According to r2SCAN, rhombohedral Al3Sn(BO3)4 (R32) has an elastic constant C11 of 436 GPa, an elastic constant C12 of 181 GPa, an elastic constant C13 of 94.9 GPa, an elastic constant C33 of 265 GPa, an elastic constant C44 of 77.6 GPa and an elastic constant C14 of 16.9 GPa. At the r2SCAN level, monoclinic NbSb3O8 (Pc) shows an elastic constant C46 of 0.0 GPa. At the r2SCAN level, Ga3AlO6 (P-1) shows an elastic constant C45 of -0.2 GPa, an elastic constant C46 of 0.3 GPa and an elastic constant C56 of -23.4 GPa. According to r²SCAN+U, monoclinic ZrV2F8 (C2/m) has an elastic constant C44 of 21.1 GPa, an elastic constant C55 of 13.4 GPa, an elastic constant C66 of 15.6 GPa, an elastic constant C15 of -20.6 GPa, an elastic constant C25 of 5.2 GPa and an elastic constant C35 of -8.2 GPa. According to r2SCAN, Ni2Pd13 (P-1) has an elastic constant C45 of 20.8 GPa, an elastic constant C46 of 0.7 GPa and an elastic constant C56 of -0.8 GPa. According to r2SCAN, monoclinic Gd2O3 has an elastic constant C46 of 6.7 GPa. At the r²SCAN+U level, triclinic CuV6O15 (P1) shows an elastic constant C11 of 247 GPa, an elastic constant C12 of 42.4 GPa, an elastic constant C13 of 76.2 GPa, an elastic constant C22 of 53.9 GPa, an elastic constant C23 of 31.9 GPa and an elastic constant C33 of 158 GPa. According to r²SCAN+U+rVV10, monoclinic K2Fe2Cl7 (C2/m) (remark: elastically unstable) has an elastic constant C46 of 5.6 GPa. According to r2SCAN, orthorhombic Y4N2S3 (Pnnm) has an elastic constant C11 of 68.7 GPa, an elastic constant C12 of 58.2 GPa, an elastic constant C13 of 45.7 GPa, an elastic constant C22 of 167 GPa, an elastic constant C23 of 64.9 GPa and an elastic constant C33 of 189 GPa. At the r2SCAN level, Ni4CuZn5 (P4/mmm) shows an elastic constant C11 of 235 GPa, an elastic constant C12 of 99.0 GPa, an elastic constant C13 of 152 GPa, an elastic constant C33 of 175 GPa, an elastic constant C44 of 114 GPa and an elastic constant C66 of 71.0 GPa. According to r2SCAN, orthorhombic Y3S4 (Cmmm) has an elastic constant C44 of 37.3 GPa, an elastic constant C55 of 59.9 GPa and an elastic constant C66 of 33.5 GPa. At the r2SCAN level, orthorhombic BaNiCuAl5 (Imm2) shows an elastic constant C44 of 55.7 GPa, an elastic constant C55 of 59.4 GPa and an elastic constant C66 of 78.7 GPa. At the r2SCAN level, ScNiRhCu (Pmmm) shows an elastic constant C11 of 226 GPa, an elastic constant C12 of 141 GPa, an elastic constant C13 of 129 GPa, an elastic constant C22 of 228 GPa, an elastic constant C23 of 126 GPa and an elastic constant C33 of 222 GPa. According to r²SCAN+rVV10, monoclinic C10H12Br4N2Pb (C2/m) has an elastic constant C44 of 4.2 GPa, an elastic constant C55 of 13.6 GPa, an elastic constant C66 of 5.3 GPa, an elastic constant C15 of -5.3 GPa, an elastic constant C25 of -5.2 GPa and an elastic constant C35 of -7.9 GPa. According to r²SCAN+rVV10, monoclinic AgMnInTe3 (Cm) has an elastic constant C46 of -4.0 GPa. According to r²SCAN+rVV10, triclinic Ca(H2SO4)2(HSO4)2 (P-1) has an elastic constant C24 of 6.3 GPa, an elastic constant C25 of 6.5 GPa, an elastic constant C26 of 1.6 GPa, an elastic constant C34 of 2.4 GPa, an elastic constant C35 of -3.2 GPa and an elastic constant C36 of 4.2 GPa. According to r2SCAN, tetragonal Cs3Re2SF10 (I4/mmm) has an elastic constant C11 of 22.7 GPa, an elastic constant C12 of 9.4 GPa, an elastic constant C13 of 15.8 GPa, an elastic constant C33 of 52.2 GPa, an elastic constant C44 of 5.1 GPa and an elastic constant C66 of 3.9 GPa. At the r2SCAN level, orthorhombic Sc2HfNi4Si4 (Immm) shows an elastic constant C11 of 288 GPa, an elastic constant C12 of 105 GPa, an elastic constant C13 of 92.3 GPa, an elastic constant C22 of 309 GPa, an elastic constant C23 of 78.7 GPa and an elastic constant C33 of 320 GPa. According to r2SCAN, triclinic Sm2Zn(SO4)2(TeO3)2 (P-1) has an elastic constant C11 of 105 GPa, an elastic constant C12 of 24.3 GPa, an elastic constant C13 of 40.0 GPa, an elastic constant C22 of 99.6 GPa, an elastic constant C23 of 35.7 GPa and an elastic constant C33 of 77.9 GPa. According to r2SCAN, Lu3Ge4 (Cmcm) has an elastic constant C11 of 144 GPa, an elastic constant C12 of 53.6 GPa, an elastic constant C13 of 54.3 GPa, an elastic constant C22 of 172 GPa, an elastic constant C23 of 49.2 GPa and an elastic constant C33 of 146 GPa. According to r²SCAN+rVV10, triclinic (C6H4O2)(C6I2F4) (P-1) has an elastic constant C44 of 9.1 GPa, an elastic constant C55 of 11.4 GPa, an elastic constant C66 of 5.6 GPa, an elastic constant C14 of -5.3 GPa, an elastic constant C15 of 8.5 GPa and an elastic constant C16 of -3.9 GPa. At the r2SCAN level, monoclinic FeNi4Pd (C2/m) shows an elastic constant C46 of -1.2 GPa. According to r2SCAN, orthorhombic YPdSn (Pnma) has an elastic constant C11 of 151 GPa, an elastic constant C12 of 50.3 GPa, an elastic constant C13 of 59.7 GPa, an elastic constant C22 of 169 GPa, an elastic constant C23 of 105 GPa and an elastic constant C33 of 165 GPa. According to r2SCAN, hexagonal Ti6NiSb2 (P-62m) has an elastic constant C11 of 221 GPa, an elastic constant C12 of 98.7 GPa, an elastic constant C13 of 83.3 GPa, an elastic constant C33 of 152 GPa and an elastic constant C44 of 84.3 GPa.